tetragonal Ni₂MnFe (space group P4/mmm), (110)-oriented surface, 3.7 Å thick / PET-OMat-S (machine-learned potential) / specific surface energy: 2.12 J/m²
orthorhombic Ba₂PtH₆ (space group Cmce), (110)-oriented surface, 5.4 Å thick / r²SCAN / CBM depth below vacuum: 1.39 eV
rhombohedral TiRh (space group R-3m), (11-20)-oriented surface, 10.2 Å thick / GGA-PBEsol / D(E) averaged from about 0.2 eV below to about 0.2 eV above EF: 1.073 states/eV per atom
cubic ordered Cs₀.₇₅Rb₀.₂₅F (space group Pm-3m) / GGA-PBEsol / CBM effective mass: 0.42 m₀
rhombohedral MgCdTiSnO₆ (space group R3) / GGA-PBE / harmonic mean of the directional hole effective masses: 1.408 m₀
Hf2ZrS4Se2 (space group Cm) / optB88-vdW / cell volume per atom: 23.6 A^3/atom
Y2Sc3N5 (space group Immm) / PET-OMat-S (machine-learned potential) / Voigt–Reuss–Hill shear modulus: 131.7 GPa / E_VRH: 315.6 GPa / Poisson's ratio (Voigt–Reuss–Hill average): 0.198
orthorhombic IrSn₄ (space group Ccce), (001)-oriented surface, 9.5 Å thick / r2SCAN+SOC / electron work function: 4.36 eV
tetragonal niobium monocarbide (NbC) (space group I4/mmm), substitutional B impurity at the C site, 1-in-16 doping, with +1.6% equibiaxial strain parallel to (001) / GGA-PBE / unit cell dimension a: 3.221 Å / lattice parameter c: 4.463 Å / average distance from the dopant site to its 6 nearest neighbors: 2.282 Å / volume change per atom: 0.147 %
K2S3 (space group Cmc21), (100) surface, 10.7 Å film / PBE0@PBE / calculated min. direct gap: 3.247 eV
trigonal tantalum disilicide (TaSi₂) (space group P3₂12), neutral Ta vacancy defect, 27-atom cell, Si-rich growth conditions / GGA-PBE / formation enthalpy: 1.96 eV
monoclinic SnGe₂STe₂ (space group Cm) / PET-MAD-S 1.6 (machine-learned potential) / frequency of the lowest Γ-point optical mode (negative values denote imaginary frequencies): 57.21 cm⁻¹
rhombohedral Si₅CGe₄ (space group R3m), (11-20)-oriented surface, 5.6 Å thick / GGA-PBEsol / mean nearest-neighbour distance: 2.265 Å / film thickness (nucleus to nucleus): 4.800 Å / closest atom–atom distance: 1.573 Å
Ga4Te3S (space group P3m1), neutral S-on-Te antisite (site 2 of 3), 32-atom cell, from the pure elements / PBE+D3(BJ) / formation enthalpy: -0.74 eV
orthorhombic CoNi₂Si₆ (space group Immm), (001)-oriented surface, 22.6 Å thick / GGA-PBEsol / specific surface energy: 1.56 J/m²
orthorhombic PtPdGe₂ (space group Pmc2₁), (010)-oriented surface, 6.3 Å thick / WC / D(E) averaged from about 0.2 eV below to about 0.2 eV above EF: 0.525 states/eV per atom